Calculated properties

Calculations on the bound vacancy–fluorine pair in Mo (molybdenum) (space group Im3̄m) with PBEsol on rescaled r2SCAN geometries (remark: not checked against measurements) yield a base-10 logarithm of the number of vacancies per host atom needed to bind half of the fluorine atoms at 100 °C of -47.5, a base-10 logarithm of the number of vacancies per host atom needed to bind half of the fluorine atoms at 400 °C of -26.7 and a base-10 logarithm of the number of vacancies per host atom needed to bind half of the fluorine atoms at 800 °C of -17.1. Calculations on the bound vacancy–fluorine pair in Pt (platinum) (space group Fm3̄m) with PBEsol on rescaled r2SCAN geometries (remark: not checked against measurements; run without spin, though r2SCAN would give the crystal moments) yield a base-10 logarithm of the number of vacancies per host atom needed to bind half of the fluorine atoms at 100 °C of -42.4, a base-10 logarithm of the number of vacancies per host atom needed to bind half of the fluorine atoms at 400 °C of -23.8 and a base-10 logarithm of the number of vacancies per host atom needed to bind half of the fluorine atoms at 800 °C of -15.3. Calculations on F bound to the Al vacancy in PtAl₂ (platinum dialuminide) (space group Fm3̄m) with r2SCAN+rVV10 on rescaled r2SCAN geometries (remark: not checked against measurements; a lower, broken-up form of the interstitial isn't counted) yield a base-10 logarithm of the number of vacancies per host atom needed to bind half of the fluorine atoms at 100 °C of -14.6, a base-10 logarithm of the number of vacancies per host atom needed to bind half of the fluorine atoms at 400 °C of -8.3 and a base-10 logarithm of the number of vacancies per host atom needed to bind half of the fluorine atoms at 800 °C of -5.3. Calculations on F bound to the Si vacancy in Mo₃Si (trimolybdenum silicide) (space group Pm3̄n) with RPBE on rescaled r2SCAN geometries (remark: not checked against measurements) yield a base-10 logarithm of the number of vacancies per host atom needed to bind half of the fluorine atoms at 100 °C of -42.4, a base-10 logarithm of the number of vacancies per host atom needed to bind half of the fluorine atoms at 400 °C of -23.9 and a base-10 logarithm of the number of vacancies per host atom needed to bind half of the fluorine atoms at 800 °C of -15.3. Calculations on F bound to the N vacancy in TiN (titanium nitride) (space group Fm3̄m) with r2SCAN+rVV10 on rescaled r2SCAN geometries (remark: not checked against measurements) yield a base-10 logarithm of the number of vacancies per host atom needed to bind half of the fluorine atoms at 100 °C of -78.5, a base-10 logarithm of the number of vacancies per host atom needed to bind half of the fluorine atoms at 400 °C of -43.9 and a base-10 logarithm of the number of vacancies per host atom needed to bind half of the fluorine atoms at 800 °C of -27.9. With r²SCAN, we obtain for the bound vacancy–fluorine pair in Ir (iridium) (space group Fm3̄m) (remark: not checked against measurements) a base-10 logarithm of the number of vacancies per host atom needed to bind half of the fluorine atoms at 100 °C of -55.5, a base-10 logarithm of the number of vacancies per host atom needed to bind half of the fluorine atoms at 400 °C of -31.5 and a base-10 logarithm of the number of vacancies per host atom needed to bind half of the fluorine atoms at 800 °C of -20.4. Calculations on F bound to the C vacancy in TaC (tantalum carbide) (space group Fm3̄m) with PBEsol on rescaled r2SCAN geometries (remark: not checked against measurements) yield a base-10 logarithm of the number of vacancies per host atom needed to bind half of the fluorine atoms at 100 °C of -62.3, a base-10 logarithm of the number of vacancies per host atom needed to bind half of the fluorine atoms at 400 °C of -34.4 and a base-10 logarithm of the number of vacancies per host atom needed to bind half of the fluorine atoms at 800 °C of -21.4. With r2SCAN+rVV10 on rescaled r2SCAN geometries, we obtain for F trapped at a vacancy of Al in IrAl (space group Pm-3m) (remark: not checked against measurements; the real crystal is probably full of vacancies, unlike this ideal one) a base-10 logarithm of the number of vacancies per host atom needed to bind half of the fluorine atoms at 100 °C of -27.1, a base-10 logarithm of the number of vacancies per host atom needed to bind half of the fluorine atoms at 400 °C of -15.0 and a base-10 logarithm of the number of vacancies per host atom needed to bind half of the fluorine atoms at 800 °C of -9.4. Calculations on F bound to the Rh vacancy in RhAl (rhodium aluminide) (space group Pm3̄m) with RPBE on rescaled r2SCAN geometries (remark: not checked against measurements) yield a base-10 logarithm of the number of vacancies per host atom needed to bind half of the fluorine atoms at 100 °C of -37.7, a base-10 logarithm of the number of vacancies per host atom needed to bind half of the fluorine atoms at 400 °C of -21.6 and a base-10 logarithm of the number of vacancies per host atom needed to bind half of the fluorine atoms at 800 °C of -14.1. With PBEsol on rescaled r2SCAN geometries, we obtain for the bound vacancy–fluorine pair in Ti (titanium) (space group P6₃/mmc) (remark: not checked against measurements) a base-10 logarithm of the number of vacancies per host atom needed to bind half of the fluorine atoms at 100 °C of -9.4, a base-10 logarithm of the number of vacancies per host atom needed to bind half of the fluorine atoms at 400 °C of -5.6 and a base-10 logarithm of the number of vacancies per host atom needed to bind half of the fluorine atoms at 800 °C of -3.8. With r²SCAN, we obtain for F trapped at a vacancy of N in TaN (space group P-62m) (remark: not checked against measurements) a base-10 logarithm of the number of vacancies per host atom needed to bind half of the fluorine atoms at 100 °C of -3.8, a base-10 logarithm of the number of vacancies per host atom needed to bind half of the fluorine atoms at 400 °C of -2.6 and a base-10 logarithm of the number of vacancies per host atom needed to bind half of the fluorine atoms at 800 °C of -2.0. With r²SCAN, we obtain for F bound to the Ni vacancy in Ni₂Si (dinickel silicide) (space group Pnma) (lowest in energy of the symmetry-distinct Ni sites) (remark: not checked against measurements) a base-10 logarithm of the number of vacancies per host atom needed to bind half of the fluorine atoms at 100 °C of -26.8, a base-10 logarithm of the number of vacancies per host atom needed to bind half of the fluorine atoms at 400 °C of -15.1 and a base-10 logarithm of the number of vacancies per host atom needed to bind half of the fluorine atoms at 800 °C of -9.6. With RPBE on rescaled r2SCAN geometries, we obtain for F trapped at a vacancy of Ir in IrO2 (space group P42/mnm) (remark: not checked against measurements) a base-10 logarithm of the number of vacancies per host atom needed to bind half of the fluorine atoms at 100 °C of -17.2, a base-10 logarithm of the number of vacancies per host atom needed to bind half of the fluorine atoms at 400 °C of -9.7 and a base-10 logarithm of the number of vacancies per host atom needed to bind half of the fluorine atoms at 800 °C of -6.3. Calculations on F bound to the Mo vacancy in AlMo₃ (space group Pm3̄n) with r²SCAN (remark: not checked against measurements) yield a base-10 logarithm of the number of vacancies per host atom needed to bind half of the fluorine atoms at 100 °C of -43.5, a base-10 logarithm of the number of vacancies per host atom needed to bind half of the fluorine atoms at 400 °C of -24.5 and a base-10 logarithm of the number of vacancies per host atom needed to bind half of the fluorine atoms at 800 °C of -15.7. Calculations on the bound vacancy–fluorine pair in W (tungsten) (space group Pm3̄n) (lowest in energy of the symmetry-distinct W sites) with PBEsol on rescaled r2SCAN geometries (remark: not checked against measurements) yield a base-10 logarithm of the number of vacancies per host atom needed to bind half of the fluorine atoms at 100 °C of -45.8, a base-10 logarithm of the number of vacancies per host atom needed to bind half of the fluorine atoms at 400 °C of -25.6 and a base-10 logarithm of the number of vacancies per host atom needed to bind half of the fluorine atoms at 800 °C of -16.2. Calculations on F bound to the Sc vacancy in AlSc (space group Pm3̄m) with RPBE on rescaled r2SCAN geometries (remark: not checked against measurements) yield a base-10 logarithm of the number of vacancies per host atom needed to bind half of the fluorine atoms at 100 °C of -4.8, a base-10 logarithm of the number of vacancies per host atom needed to bind half of the fluorine atoms at 400 °C of -3.0 and a base-10 logarithm of the number of vacancies per host atom needed to bind half of the fluorine atoms at 800 °C of -2.1. Calculations on F bound to the Si vacancy in Pd₂Si (palladium silicide) (space group P6̄2m) (lowest in energy of the symmetry-distinct Si sites) with PBEsol on rescaled r2SCAN geometries (remark: not checked against measurements) yield a base-10 logarithm of the number of vacancies per host atom needed to bind half of the fluorine atoms at 100 °C of -12.5, a base-10 logarithm of the number of vacancies per host atom needed to bind half of the fluorine atoms at 400 °C of -7.2 and a base-10 logarithm of the number of vacancies per host atom needed to bind half of the fluorine atoms at 800 °C of -4.8. With r2SCAN+rVV10 on rescaled r2SCAN geometries, we obtain for F trapped at a vacancy of Al in NbAl3 (space group I4/mmm) (the lowest of the inequivalent Al sites) (remark: not checked against measurements) a base-10 logarithm of the number of vacancies per host atom needed to bind half of the fluorine atoms at 100 °C of -21.8, a base-10 logarithm of the number of vacancies per host atom needed to bind half of the fluorine atoms at 400 °C of -12.4 and a base-10 logarithm of the number of vacancies per host atom needed to bind half of the fluorine atoms at 800 °C of -8.1.